Relaxed structures from a DFT study of the reaction Si* + TaCl5(g) → [1 Ta in Si's place, with 1 Cl adsorbed]* + SiCl4(g) at a top Si atom (originally bonded to 4 O) on amorphous SiO2 with 1.4 free OH per nm²

They can include metastable forms and reference structures, such as a clean host or a free molecule. Learned potentials proposed many of the starting structures, and made any amorphous part.

A slab (ClH8O58Si28Ta), relaxed in r2SCAN+rVV10 with the first 34 atoms held:
96
Lattice="12.0481 0 0 -0.1842 12.0409 0 0 0 30" pbc="T T F"
H 6.495 8.504 6
H 1.397 2.37 6.221
H 5.891 4.253 6.189
H 11.44 11.547 6.235
O 0.269 11.591 6.618
O 0.771 2.226 6.933
O 8.161 3.645 7.092
H 10.633 4.226 7.212
Si 6.606 3.958 7.436
Si 6.571 8.685 7.449
Si 0.771 0.764 7.654
O 7.192 10.182 7.744
H 2.94 4.14 7.884
Si 9.444 3.98 8.027
O 5.941 2.668 8.148
O 7.549 7.546 8.092
O 5.076 8.57 8.086
O 2.237 0.405 8.21
O 6.488 5.182 8.481
O 9.145 0.083 8.704
O 11.695 0.874 8.784
O 9.067 5.368 8.81
O 3.884 10.753 8.875
O 9.703 2.679 8.951
Si 7.654 6.183 8.968
Si 7.948 10.878 9.001
Si 3.326 0.06 9.346
Si 10.2 1.178 9.301
Si 4.285 9.267 9.312
O 8.806 9.659 9.647
O 2.968 8.441 9.835
O 6.863 11.426 10.101
O 5.329 9.28 10.562
O 2.308 11.819 10.685
Si 3.055 4.291 9.369
O 3.113 5.885 9.53
O 4.474 1.138 9.641
Si 5.376 2.457 9.628
O 4.424 3.692 10.028
O 1.827 3.657 10.235
O 6.715 2.354 10.536
O 7.331 6.415 10.533
Si 2.855 7.038 10.607
O 10.402 1.082 10.878
O 1.396 6.779 11.28
Si 9.123 9.452 11.261
O 9.126 3.196 11.634
O 10.573 10.041 11.65
O 4.086 7.113 11.67
Si 7.067 11.542 11.7
Si 7.707 2.451 11.78
O 11.792 3.222 11.763
Si 1.361 3.357 11.768
O 8.975 7.925 11.785
Si 10.486 2.308 11.945
Si 5.011 8.431 11.95
Si 7.648 6.992 12.011
O 7.989 10.29 12.076
Si 2.004 0.302 12.152
O 8.161 0.853 12.16
O 2.025 1.943 12.24
O 0.3 11.857 12.44
O 6.421 7.925 12.525
O 5.763 11.816 12.608
O 1.728 4.655 12.722
Si 1.205 6.219 12.803
O 4.215 9.404 12.943
Si 11.289 10.734 12.947
O 6.882 2.997 13.013
O 7.822 5.815 13.101
O 2.824 11.695 13.248
O 10.379 1.6 13.36
O 11.768 6.173 13.5
O 0.145 9.567 13.64
O 1.945 7.404 13.651
Si 9.164 0.567 13.94
O 10.074 11.308 13.91
Si 3.589 10.464 13.987
Si 6.022 12.015 14.263
O 7.612 11.641 14.393
Si 1.253 8.67 14.452
Si 7.162 2.634 14.582
Si 7.894 5.516 14.719
O 8.568 1.872 14.826
O 6.007 1.494 14.854
O 2.483 9.652 14.876
O 4.834 11.075 14.865
O 9.497 5.467 15.011
O 7.189 4.119 15.218
Ta 11.038 6.569 15.22
O 9.766 8.004 15.329
H 10.106 8.904 15.399
O 7.167 6.679 15.567
H 7.675 7.498 15.625
O 0.36 7.93 15.578
Cl 11.79 5.343 17.002

A slab (ClH8O58Si28Ta), relaxed in r2SCAN+rVV10 with the first 34 atoms held:
96
Lattice="12.0481 0 0 -0.1842 12.0409 0 0 0 30" pbc="T T F"
H 6.495 8.504 6
H 1.397 2.37 6.221
H 5.891 4.253 6.189
H 11.44 11.547 6.235
O 0.269 11.591 6.618
O 0.771 2.226 6.933
O 8.161 3.645 7.092
H 10.633 4.226 7.212
Si 6.606 3.958 7.436
Si 6.571 8.685 7.449
Si 0.771 0.764 7.654
O 7.192 10.182 7.744
H 2.94 4.14 7.884
Si 9.444 3.98 8.027
O 5.941 2.668 8.148
O 7.549 7.546 8.092
O 5.076 8.57 8.086
O 2.237 0.405 8.21
O 6.488 5.182 8.481
O 9.145 0.083 8.704
O 11.695 0.874 8.784
O 9.067 5.368 8.81
O 3.884 10.753 8.875
O 9.703 2.679 8.951
Si 7.654 6.183 8.968
Si 7.948 10.878 9.001
Si 3.326 0.06 9.346
Si 10.2 1.178 9.301
Si 4.285 9.267 9.312
O 8.806 9.659 9.647
O 2.968 8.441 9.835
O 6.863 11.426 10.101
O 5.329 9.28 10.562
O 2.308 11.819 10.685
Si 2.971 4.305 9.365
O 3.024 5.897 9.541
Si 5.337 2.508 9.631
O 4.476 1.149 9.651
O 4.336 3.708 10.001
O 1.745 3.673 10.243
O 7.359 6.411 10.541
O 6.599 2.619 10.633
Si 2.84 7.053 10.628
O 10.478 1.09 10.87
Si 9.124 9.485 11.282
O 1.398 6.829 11.351
O 9.157 3.233 11.573
O 4.093 7.119 11.667
Si 7.096 11.596 11.676
Si 7.728 2.486 11.756
Si 1.354 3.363 11.798
O 8.992 7.949 11.791
O 10.552 10.097 11.761
O 8.137 0.913 11.862
Si 10.461 2.302 11.935
O 11.793 3.197 11.896
Si 5.034 8.428 11.946
Si 7.678 6.996 12.015
O 7.986 10.321 12.08
Si 2.048 0.316 12.163
O 2.066 1.957 12.238
O 6.438 7.911 12.518
O 0.348 11.877 12.506
O 5.823 11.873 12.644
O 1.746 4.665 12.74
Si 1.248 6.235 12.866
O 4.273 9.42 12.95
Si 11.374 10.727 13.026
O 7.858 5.819 13.115
O 7.163 2.905 13.179
O 2.895 11.719 13.247
O 10.262 1.562 13.339
O 11.829 6.221 13.598
O 0.265 9.54 13.622
O 2.044 7.384 13.719
Si 3.675 10.495 13.989
Si 9.35 0.517 14.22
O 10.284 11.306 14.161
Si 6.305 -0.001 14.273
O 7.739 11.674 14.323
Si 1.368 8.678 14.486
Si 7.41 2.565 14.748
Si 7.931 5.524 14.727
O 2.582 9.685 14.896
O 4.927 11.101 14.871
O 6.196 1.47 14.988
O 9.513 5.628 15.072
O 8.774 1.761 15.189
O 7.408 4.074 15.331
Ta 11.066 6.719 15.282
O 9.881 8.193 15.265
H 10.199 9.103 15.318
O 7.025 6.664 15.429
O 0.474 7.991 15.64
H 6.721 6.509 16.325
Cl 11.652 5.589 17.201

A slab (ClH8O58Si28Ta), relaxed in r2SCAN+rVV10 with the first 34 atoms held:
96
Lattice="12.0481 0 0 -0.1842 12.0409 0 0 0 30" pbc="T T F"
H 6.495 8.504 6
H 1.397 2.37 6.221
H 5.891 4.253 6.189
H 11.44 11.547 6.235
O 0.269 11.591 6.618
O 0.771 2.226 6.933
O 8.161 3.645 7.092
H 10.633 4.226 7.212
Si 6.606 3.958 7.436
Si 6.571 8.685 7.449
Si 0.771 0.764 7.654
O 7.192 10.182 7.744
H 2.94 4.14 7.884
Si 9.444 3.98 8.027
O 5.941 2.668 8.148
O 7.549 7.546 8.092
O 5.076 8.57 8.086
O 2.237 0.405 8.21
O 6.488 5.182 8.481
O 9.145 0.083 8.704
O 11.695 0.874 8.784
O 9.067 5.368 8.81
O 3.884 10.753 8.875
O 9.703 2.679 8.951
Si 7.654 6.183 8.968
Si 7.948 10.878 9.001
Si 3.326 0.06 9.346
Si 10.2 1.178 9.301
Si 4.285 9.267 9.312
O 8.806 9.659 9.647
O 2.968 8.441 9.835
O 6.863 11.426 10.101
O 5.329 9.28 10.562
O 2.308 11.819 10.685
Si 2.966 4.308 9.362
O 3.026 5.9 9.536
Si 5.331 2.512 9.631
O 4.475 1.15 9.65
O 4.328 3.709 9.998
O 1.74 3.681 10.242
O 7.357 6.41 10.541
O 6.58 2.634 10.647
Si 2.838 7.054 10.625
O 10.483 1.101 10.872
O 1.392 6.829 11.338
Si 9.122 9.488 11.286
O 9.146 3.253 11.538
Si 7.727 2.493 11.748
O 4.088 7.121 11.668
Si 7.097 11.604 11.674
O 8.139 0.922 11.832
Si 1.344 3.37 11.795
O 8.987 7.951 11.795
O 10.548 10.091 11.779
Si 10.447 2.327 11.921
O 11.782 3.218 11.886
Si 5.033 8.428 11.945
Si 7.676 6.995 12.014
O 7.979 10.323 12.08
Si 2.043 0.316 12.162
O 2.05 1.961 12.235
O 6.434 7.904 12.52
O 0.349 11.869 12.505
O 5.821 11.89 12.637
O 1.729 4.672 12.742
Si 1.234 6.245 12.854
O 4.278 9.425 12.949
Si 11.369 10.728 13.044
O 7.866 5.816 13.112
O 7.198 2.897 13.19
O 2.895 11.725 13.247
O 10.217 1.635 13.343
O 11.805 6.25 13.575
O 0.265 9.541 13.641
O 2.039 7.389 13.703
Si 3.677 10.501 13.986
O 10.298 11.371 14.142
Si 9.356 0.546 14.226
Si 6.305 0.015 14.264
O 7.742 11.707 14.3
Si 1.373 8.68 14.487
Si 7.931 5.523 14.723
Si 7.422 2.562 14.762
O 2.59 9.683 14.897
O 4.931 11.112 14.864
O 6.196 1.481 14.994
O 9.511 5.637 15.09
O 8.78 1.762 15.236
O 7.422 4.073 15.342
Ta 11.089 6.723 15.287
O 6.992 6.649 15.403
O 0.509 7.951 15.647
Cl 9.657 8.53 15.554
H 6.756 6.555 16.327
O 11.654 5.663 16.737
H 11.137 4.892 16.99
